Computed values

DFT (PBE) run on Ge3Si3N8 in Cc, +0.75% biaxial strain in the (001) plane finished: energy relative to the unstrained cell = 1.601 meV/atom, mean in-plane stress, positive in tension = 2.918 GPa
PET-OMat-S (machine-learned potential) run on hexagonal TaNbCN in P63mc, (0001) plane strained biaxially by -0.8% finished: energy relative to the unstrained cell = 2.275 meV/atom, mean in-plane stress, positive in tension = -4.015 GPa
DFT (PBEsol) run on germanium carbide, two-dimensional (2D) nanosheet, +1.6% uniaxial strain along the shortest lattice vector, other dimensions fixed finished: energy relative to the unstrained cell = 5.349 meV/atom, uniaxial stress, positive in tension = 2.514 N/m
PET-OMAD-S (machine-learned potential) run on hexagonal Si3Sb4 in P63/m, -3% [1-100] uniaxial strain finished: energy relative to the unstrained cell = 2.166 meV/atom, uniaxial stress, positive in tension = -0.773 GPa
PET-MAD-S 1.6 (machine-learned potential) run on wurtzite aluminum antimonide, shear strain of +4.5% between the [11-20] and [0001] directions finished: energy relative to the unstrained cell = 4.407 meV/atom, shear stress = 1.058 GPa
MEAM (force field) run on tetragonal MnCoNi6 in P4/mmm, (001) plane strained biaxially by -1.6% finished: energy relative to the unstrained cell = 4.366 meV/atom, mean in-plane stress, positive in tension = -4.011 GPa
PET-OMat-S (machine-learned potential) run on orthorhombic CoAg3 in Pmm2, -3% [100] uniaxial strain finished: energy relative to the unstrained cell = 6.248 meV/atom, uniaxial stress, positive in tension = -4.356 GPa
GFN1-xTB (tight binding) run on monoclinic CoNiSi4 in C2/m, shear strain of +4.5% between the [010] and [001] directions finished: energy relative to the unstrained cell = 2.785 meV/atom, shear stress = 1.599 GPa
GFN1-xTB (tight binding) run on Sn2Si3 in Cm, +2% biaxial strain in the (001) plane finished: energy relative to the unstrained cell = 6.652 meV/atom, mean in-plane stress, positive in tension = 2.061 GPa
PET-OMat-S (machine-learned potential) run on rhombohedral In4GaP2Sb3 in R3m, +0.8% [0001] uniaxial strain finished: energy relative to the unstrained cell = 0.445 meV/atom, uniaxial stress, positive in tension = 0.585 GPa
revPBE+D3(BJ) run on tetragonal ordered In0.5Al0.5P in P-4m2, +1% [001] uniaxial strain finished: energy relative to the unstrained cell = 0.447 meV/atom, uniaxial stress, positive in tension = 0.694 GPa
SevenNet-0 (machine-learned potential) run on orthorhombic nickel germanide, (001) plane strained biaxially by +1% finished: energy relative to the unstrained cell = 0.939 meV/atom, mean in-plane stress, positive in tension = 1.177 GPa
rigid-ion Morse (force field) run on orthorhombic Sn2SiGeO8 in Pmmm, (001) plane strained biaxially by -0.5% finished: energy relative to the unstrained cell = 0.957 meV/atom, mean in-plane stress, positive in tension = -2.971 GPa
MACE-MPA-0 (machine-learned potential) run on HfTiO4 in P2/c, +0.5% uniaxial strain along [001] finished: energy relative to the unstrained cell = 0.203 meV/atom, uniaxial stress, positive in tension = 1.150 GPa
PET-OMAD-S (machine-learned potential) run on orthorhombic Pb4SSeTe2 in Pmm2, +1.6% biaxial strain in (010), no Poisson relaxation finished: energy relative to the unstrained cell = 5.863 meV/atom, mean in-plane stress, positive in tension = 1.789 GPa
DFT-LDA run on trigonal ordered Cd0.5Zn0.5O in P3m1, (0001) plane strained biaxially by +0.75% finished: energy relative to the unstrained cell = 0.633 meV/atom, mean in-plane stress, positive in tension = 1.117 GPa
DFT (PBEsol) run on monoclinic AgAl3 in C2/m, (001) plane strained biaxially by +1.6% finished: energy relative to the unstrained cell = 3.441 meV/atom, mean in-plane stress, positive in tension = 2.213 GPa
PET-OMat-S (machine-learned potential) run on tetragonal Nb2Zr2N3 in I4/mmm, +2.4% [110] uniaxial strain finished: energy relative to the unstrained cell = 5.808 meV/atom, uniaxial stress, positive in tension = 5.829 GPa
DFT (PBEsol) run on rhombohedral Y3ScO6 in R3, (10-10) plane strained biaxially by -0.5% finished: energy relative to the unstrained cell = 0.595 meV/atom, mean in-plane stress, positive in tension = -1.175 GPa
DFT (PBE) run on tetragonal CsAuCl3 perovskite in I4/mmm, +2.4% uniaxial strain along [001], other dimensions held finished: energy relative to the unstrained cell = 1.226 meV/atom, uniaxial stress, positive in tension = 0.479 GPa
DFT (PBE) run on In2O3 in Pbcn, +2.25% shear strain between [010] and [100] finished: energy relative to the unstrained cell = 1.464 meV/atom, shear stress = 1.628 GPa
GFN1-xTB (tight binding) run on NbWS3Se in P3m1, +2.4% biaxial strain in the (0001) plane finished: energy relative to the unstrained cell = 11.04 meV/atom, mean in-plane stress, positive in tension = 4.017 GPa
PET-OMat-S (machine-learned potential) run on SnBiSbTe4, two-dimensional (2D) nanosheet, εyy = +3%, other strain components zero, y in-plane and ⊥ shortest lattice vector finished: energy relative to the unstrained cell = 4.068 meV/atom, uniaxial stress, positive in tension = 1.759 N/m
DFT (PBEsol) run on rhombohedral ordered In0.5Al1.5O3 in R32, (0001) plane strained biaxially by +2% finished: energy relative to the unstrained cell = 11.06 meV/atom, mean in-plane stress, positive in tension = 9.279 GPa
PET-MAD-S 1.6 (machine-learned potential) run on tetragonal Y2PCl3 in P4/mmm, (100) plane strained biaxially by -4.5% finished: energy relative to the unstrained cell = 66.31 meV/atom, mean in-plane stress, positive in tension = -9.761 GPa
PET-OMat-S (machine-learned potential) run on hexagonal ordered W0.125Mo0.875N in P-6m2, (0001) plane strained biaxially by +1.6% finished: energy relative to the unstrained cell = 10.94 meV/atom, mean in-plane stress, positive in tension = 10.51 GPa
SevenNet-l3i5 (machine-learned potential) run on tetragonal ScHf3Al12 in P4mm, -2% [001] uniaxial strain finished: energy relative to the unstrained cell = 2.133 meV/atom, uniaxial stress, positive in tension = -1.945 GPa
rev-vdW-DF2 run on orthorhombic boron thiophosphate in I222, (001) plane strained biaxially by +1.2% finished: energy relative to the unstrained cell = 1.501 meV/atom, mean in-plane stress, positive in tension = 0.999 GPa
SevenNet-0 (machine-learned potential) run on rhombohedral MgCdZn2O4 in R3m, (0001) plane strained biaxially by -1.5% finished: energy relative to the unstrained cell = 3.571 meV/atom, mean in-plane stress, positive in tension = -2.869 GPa
Stillinger-Weber (force field) run on monoclinic Cd7SSe2Te4 in Cm, (001) plane strained biaxially by -0.8% finished: energy relative to the unstrained cell = 0.978 meV/atom, mean in-plane stress, positive in tension = -0.632 GPa
MACE-MPA-0 (machine-learned potential) run on tetragonal ordered Sn0.5Si0.5O2 in P-421m, (001) plane strained biaxially by +1.5% finished: energy relative to the unstrained cell = 4.477 meV/atom, mean in-plane stress, positive in tension = 4.498 GPa
r2SCAN+D3(BJ) run on zinc telluride, (001) plane strained biaxially by +0.5% finished: energy relative to the unstrained cell = 0.188 meV/atom, mean in-plane stress, positive in tension = 0.353 GPa